Simulation summary

With r²SCAN, we obtain for the (011) surface of NbPt2 (Immm) (ending in Pt over Nb) an outward relaxation of surface Pt atoms relative to the slab center of -0.05 Å.